DFT results

- SrMn2As2 [#164], using the SrMn2P2 cell parameters: HISS (remark: doubtful: it relaxed to a cell whose proportions differ from the given one's by over 8%; without LO-TO splitting) top optical phonon 231 cm⁻¹
- Ba3Ga2O6 [I4/mmm], on the lattice of Sr3Ga2O6: PBEsol (remark: without LO-TO splitting) top optical phonon 671 cm⁻¹
- Mo2N [P-31m], on the lattice of Ta2N: r²SCAN (remark: without LO-TO splitting) top optical phonon 509 cm⁻¹
- CrB-type NiB, +6.75% shear deformation between [100] and [010]: HSEsol (remark: without LO-TO splitting) top optical phonon 802 cm⁻¹
- Nb4InC2O [#187]: SevenNet-l3i5 (machine-learned potential) (remark: without LO-TO splitting) top optical phonon 621 cm⁻¹
- AlB3P2Sb2 [#35]: PET-OMAD-S (machine-learned potential) (remark: without LO-TO splitting) top optical phonon 622 cm⁻¹
- Hg2OS [#8], using the Cd2OS cell parameters: r²SCAN (remark: without LO-TO splitting) top optical phonon 456 cm⁻¹
- ordered In0.5Ga0.5P0.5As0.5 [#156], +0.8% biaxial strain parallel to (10-10): r²SCAN (remark: without LO-TO splitting) top optical phonon 356 cm⁻¹
- Ti4Al3 [#191], +3% shear deformation between [1-100] and [0001]: HSE06 (remark: without LO-TO splitting) top optical phonon 502 cm⁻¹
- Sc4N2O3 [#12]: PBEsol (remark: without LO-TO splitting) top optical phonon 759 cm⁻¹
- ordered Mg0.25Cd0.75S [#160], -1.5% biaxial strain parallel to (10-10): PBEsol (remark: without LO-TO splitting) top optical phonon 367 cm⁻¹
- rutile-type ZrO2, +1% biaxial strain parallel to (001): PBEsol (remark: without LO-TO splitting) top optical phonon 752 cm⁻¹ [experiment: unstrained ZrO2 (monoclinic, P21/c): highest zone-centre phonon = 757 cm⁻¹ (highest Raman-active mode, Raman spectroscopy)]